DFT results

binary-encounter-Bethe (BEB) theory on Hartree-Fock orbitals with an ωB97M-V threshold run on gaseous RuCp(SiH3)(CO), name: carbonyl(cyclopentadienyl)(silyl)ruthenium (remark: not checked against measurements; Hartree-Fock's electronic state may differ from DFT's) finished: σ_max (total electron-impact ionization) = 22.5 Å², peak position of the electron-impact ionization cross section = 75 eV
DFT-r2SCAN run on amorphous InGaZnO4 (cooled at 3 K/ps), O atom (bonded to 1 In, 2 Ga and 1 Zn; 3.13 Å from the defect) at an O vacancy (charge +2; the missing O was bonded to 3 In; nearest metals In at 2.2 Å, In at 2.3 Å, In at 2.4 Å, Zn at 2.8 Å and Ga at 3.4 Å) (remark: such values missed their lab check; a learned potential made the glass; includes a lasting rearrangement of the glass) finished: ¹⁷O C_Q = -2.05 MHz, quadrupole asymmetry parameter η = 0.57
r2SCAN+rVV10 on rescaled rev-vdW-DF2 geometries run on Cu in place of one Si atom 4.2 Å below the Si-terminated TaSi2(10-12) surface (remark: the same calculation in rev-vdW-DF2 missed its lab check on pure metals) finished: Cu_Si defect formation energy with chemical potentials from solid Cu and solid Si = 1.36 eV
DFT-r2SCAN run on Ga-Zn-O in the amorphous phase (Ga:Zn at. ratio 2:1), Ga atom (bonded to 4 O; 3.25 Å from the defect) at interstitial H (charge -1; as a hydroxyl; nearest metals Zn at 2.6 Å, Zn at 2.6 Å, Zn at 2.6 Å, Zn at 2.7 Å and Zn at 2.7 Å) (remark: such values missed their lab check; a learned potential made the glass; metals trap two of the electrons, and in HSE06 such forms are almost never as stable as charge +1; includes a lasting rearrangement of the glass) finished: NQCC C_Q for Ga-71 = 15.8 MHz, quadrupole asymmetry parameter η = 0.28
transition-state theory on rev-vdW-DF2//r2SCAN+rVV10 run on bare W(110), MoF6 adsorbed on a full inhibitor layer of butanethiol (bound by BuSH → C4H9* + S* + ½ H2; 2.7 per nm²), 1.48 nm² cell, gas at 10 Pa (remark: not checked against measurements; the inhibitors move aside, over an unknown barrier; with estimated vibrations) finished: log₁₀ of the equilibrium fractional surface coverage of the undissociated molecule at 400 °C, reactions excluded = -1.1
HISS + one-dimensional multiphonon theory with HSE06 coupling run on HfSiO₄ (I4₁/amd, No. 141), hydrogen interstitial, N↑ − N↓ equivalent to 0 μB at q = +1 and 1 μB at q = 0 (remark: one charge is never the lowest (negative U); the carrier changes its orbital on the way; one vibration describes it poorly; from an extrapolated curve; other routes probably dominate; such values missed their lab check badly, and real capture can be far faster) finished: electron capture cross section by direct multiphonon emission at 300 K for the defect in charge state +1 = 7.2e-22 cm²
transition-state theory on HSE06-D3(BJ)//r2SCAN+rVV10 run on amorphous SiO2 with 4.1 F per nm², etch step (*O)2SiF2 + HCl(g) → (*O)SiClF2 + *OH (HCl breaking the Si-O back bond), at the Si that starts bonded to F at 1.56, F at 1.58, O at 1.60 and O at 1.61 Å, whose 1.61 Å bond breaks, 1.45 nm² cell (remark: r2SCAN+rVV10 missed its lab check on barriers; one patch of a glass that a learned potential made; one site of one small amorphous model; the surface is metastable, as it has a lower form) finished: log10 of the reaction rate per free site in s⁻¹ from the gas phase at 1 Torr and 25 °C = -18.7, log10 of the reaction rate per free site in s⁻¹ from the gas phase at 1 Torr and 250 °C = -9.7, log10 of the reaction rate per free site in s⁻¹ from the gas phase at 1 Torr and 600 °C = -4.9, decadic logarithm of the barrier-crossing rate constant in s⁻¹ from the adsorbed state at 25 °C = -14.5, decadic logarithm of the barrier-crossing rate constant in s⁻¹ from the adsorbed state at 250 °C = -3.6, decadic logarithm of the barrier-crossing rate constant in s⁻¹ from the adsorbed state at 600 °C = 2.1
ωB97M-V//ωB97X-D3(BJ) run on gaseous RuO2F⁻, anion of: fluorodioxoruthenium finished: multiplicity of the most stable spin state = 1